Q: What does DFT (r2SCAN) give for NbHf3O8 (space group I-42m, no. 121) (remark: doubtful)?
A: The density of electronic states g(E) within roughly 0.4 eV on either side of the Fermi level is 0.330 states/eV per atom.